Formula  Symmetry  Case  Method  Remark  Work function [eV]
calcium rhodium antimonide (CaRhSb2)  R3m  (11-20) facet, film 6.4 angstroms in thickness  r2SCAN meta-GGA  -  3.81
copper zinc arsenide (CuZnAs)  F-43m  (110) facet, film 10.1 angstroms in thickness  DFT-LDA  -  5.03
beta-niobium hemicarbide(11-20) surface  -  film 10.8 angstroms in thickness  r2SCAN meta-GGA  -  3.25
vanadium cobalt nickel silicide (VCo2NiSi5)  P3m1  (11-20) facet, film 5.6 angstroms in thickness  HSE06 hybrid DFT  doubtful: the cells may differ in a second way, such as a distortion that only some of them made, so their differences needn't come from the stated change  4.86
AuCrTe2  R-3m  (11-20) surface, 9.9 Å film  DFT-LDA  -  5.17
intermetallic Ti2NiAl(100) surface  I4/mmm  film 8.2 angstroms in thickness  HSE06 hybrid DFT  -  4.23
intermetallic Ti4Mo3(0001) surface  R-3m  film 12.8 angstroms in thickness  r2SCAN+SOC  -  3.95
YAuSi  P-6m2  (11-20) surface, 4.3 Å film  DFT (PBEsol)  -  4.05
palladium monotelluride(11-20) surface  R3m  film 16.6 angstroms in thickness  DFT (PBEsol)  -  4.81
hafnium cobalt silicide (HfCoSi2)  Cmcm  (001) facet, film 13.6 angstroms in thickness  DFT (PBEsol)  -  4.52
intermetallic Y2Pd2Cu3(110) surface  C2/m  film 7.7 angstroms in thickness  DFT-LDA  -  3.16
Cu3Au-type PdCu3(311) surface  -  film 6.6 angstroms in thickness  optB86b-vdW  -  4.89
L12 TaRh3  Pm-3m  (111) surface, 13.3 Å film  DFT (PBEsol)  -  5.07
Ti3W2Zn  -  (110) film, about 9 Å thick, with Hf for the outermost Ti  BEEF-vdW  -  4.59
vanadium gallium carbide (V6Ga2C)  -  slab model of the (101) surface, roughly 9 angstroms thick, using the ordered phase's crystallographic axes  HSE06 hybrid DFT  doubtful: this k-mesh is coarse for a metal  4.26
titanium rhodium arsenide (TiRhAs)  -  slab model of the (110) surface, approximately 8 Å thick, indexed in the ordered unit cell, with Bi on the outermost As sites  DFT (PBEsol)  -  4.16
Sr2Ni3  -  (100) film, about 8 Å thick, with Ca for the outermost Sr  HISS  doubtful: the cells may be in different spin or electronic states, so their differences needn't come from the stated change  2.89
HfTaSSe3  Pm  2D sheet, 1-layer slab  TM  doubtful  4.96
intermetallic CoAg3Cu2(11-20) surface  P3m1  film 4.1 angstroms in thickness  HSE06 hybrid DFT  -  4.19
Ca2PtP  -  (010) film, about 9 Å thick (on the ordered crystal's own axes)  optB88-vdW  -  3.13
lanthanum yttrium antimonide (LaY5Sb6)  C2/m  (010) facet, film 19.6 angstroms in thickness  r2SCAN meta-GGA  -  4.05
HfTaSe2Te2  Cm  2D sheet, 1-layer slab  rVV10  doubtful  4.54
La2AuAl6Ge4  R-3m  (10-11) surface, 3.7 Å film  DFT (PBEsol)  -  4.15
lanthanum aluminum germanide  -  slab model of the (110) surface, film thickness ~8 Å  r2SCAN+rVV10  -  3.65
strontium tin telluride (SrSn5Te6)  C2/m  (010) facet, film 6.7 angstroms in thickness  HSE06 hybrid DFT  -  4.67
Zr3GeO  Cmcm  (100) surface, 5.3 Å film  r2SCAN meta-GGA  -  3.30
intermetallic Zr4CoNi(100) surface  I422  film 9.5 angstroms in thickness  v2-sregTM  -  2.87
intermetallic Zr4TiZn(101) surface  P4/mmm  film 12.0 angstroms in thickness  DFT (PBEsol)  -  3.50
intermetallic Mo2RuNi  -  slab model of the (100) surface, thickness ≈ 8 Å, indexed as {110} in the underlying tetragonal cell  HSE06 hybrid DFT  -  4.43
YFe4Ge2  P42/mnm  (100) surface, 3.6 Å film  DFT (PBEsol)  -  4.42
intermetallic SrGa5(11-20) surface  P6/mmm  film 6.8 angstroms in thickness  vdW-DF2  -  3.73
TaNb6  I4/mmm  (100) surface, 4.9 Å film  HISS  -  3.63